Computed values

Rb3Ag2CeCl9 [P-3m1, No. 164] was studied in r2SCAN+rVV10 shifted to the HSE06 gap, where its calculated optical absorption onset relative to Eg equals 0.34 eV, its threshold energy for direct absorption of 10 per micrometer equals 1.44 eV, its direct-transition absorption coefficient α(589 nm) equals 11 per μm and its ideal PCE at 0.5 μm absorber thickness (direct transitions only) equals 22.3 %.

Within r2SCAN+rVV10 shifted to the HSE06 gap, K2NaNbSe4 [I-42m, No. 121] is found to have a calculated optical absorption onset relative to Eg of 0.02 eV, a threshold energy for direct absorption of 10 per micrometer of 2.72 eV, a direct-transition absorption coefficient α(589 nm) of 0.00 per μm and an ideal PCE at 0.5 μm absorber thickness (direct transitions only) of 16.0 %.

RbRhS2 [R-3m, No. 166] was studied in r2SCAN shifted to the HSE06 gap, where its calculated optical absorption onset relative to Eg equals 0.22 eV, its threshold energy for direct absorption of 10 per micrometer equals 2.72 eV, its direct-transition absorption coefficient α(589 nm) equals 0.00 per μm and its ideal PCE at 0.5 μm absorber thickness (direct transitions only) equals 12.8 %.

Within r2SCAN shifted to the HSE06 gap, LiCa2ScSe4 [P2/m] is found to have a calculated optical absorption onset relative to Eg of 1.25 eV, a threshold energy for direct absorption of 10 per micrometer of 3.22 eV, a direct-transition absorption coefficient α(589 nm) of 0.30 per μm and an ideal PCE at 0.5 μm absorber thickness (direct transitions only) of 9.7 %.

FeMo2S4 [C2/c, No. 15] was studied in r2SCAN shifted to the HSE06 gap, where its calculated optical absorption onset relative to Eg equals 0.06 eV, its threshold energy for direct absorption of 10 per micrometer equals 1.33 eV, its direct-transition absorption coefficient α(589 nm) equals 25 per μm and its ideal PCE at 0.5 μm absorber thickness (direct transitions only) equals 30.9 %.

GaPaMoO6 [P4_2nm, No. 102] was studied in r2SCAN shifted to the HSE06 gap, where its calculated optical absorption onset relative to Eg equals 0.01 eV, its threshold energy for direct absorption of 10 per micrometer equals 1.83 eV, its direct-transition absorption coefficient α(589 nm) equals 19 per μm and its ideal PCE at 0.5 μm absorber thickness (direct transitions only) equals 28.5 %.

Within r2SCAN shifted to the HSE06 gap with spin–orbit coupling, Ag2PbSnBr6 [R-3, No. 148] is found to have a calculated optical absorption onset relative to Eg of 0.07 eV, a threshold energy for direct absorption of 10 per micrometer of 2.69 eV, a direct-transition absorption coefficient α(589 nm) of 0.00 per μm and an ideal PCE at 0.5 μm absorber thickness (direct transitions only) of 16.4 %.

Li4Sr3P4 [Immm] was studied in r2SCAN shifted to the HSE06 gap, where its calculated optical absorption onset relative to Eg equals 1.13 eV, its threshold energy for direct absorption of 10 per micrometer equals 3.08 eV, its direct-transition absorption coefficient α(589 nm) equals 4.6 per μm and its ideal PCE at 0.5 μm absorber thickness (direct transitions only) equals 11.7 %.

Pa2VO6 [Pnnm, No. 58] was studied in r2SCAN shifted to the HSE06 gap, where its calculated optical absorption onset relative to Eg equals 0.17 eV, its threshold energy for direct absorption of 10 per micrometer equals 1.99 eV, its direct-transition absorption coefficient α(589 nm) equals 11 per μm and its ideal PCE at 0.5 μm absorber thickness (direct transitions only) equals 21.5 %.

Within r2SCAN shifted to the HSE06 gap, RbMnRu2O8 [P-1, No. 2] is found to have a calculated optical absorption onset relative to Eg of 0.09 eV, a threshold energy for direct absorption of 10 per micrometer of 1.99 eV, a direct-transition absorption coefficient α(589 nm) of 30 per μm and an ideal PCE at 0.5 μm absorber thickness (direct transitions only) of 23.9 %.

Within r2SCAN+rVV10 shifted to the HSE06 gap, MgGa2Te4 [P-42m, No. 111] is found to have a calculated optical absorption onset relative to Eg of 0.15 eV, a threshold energy for direct absorption of 10 per micrometer of 2.44 eV, a direct-transition absorption coefficient α(589 nm) of 4.7 per μm and an ideal PCE at 0.5 μm absorber thickness (direct transitions only) of 27.6 %.

NpS2I2 [C2/m, No. 12] was studied in r2SCAN+rVV10 shifted to the HSE06 gap, where its calculated optical absorption onset relative to Eg equals 0.08 eV, its threshold energy for direct absorption of 10 per micrometer equals 2.38 eV, its direct-transition absorption coefficient α(589 nm) equals 0.78 per μm and its ideal PCE at 0.5 μm absorber thickness (direct transitions only) equals 20.0 %.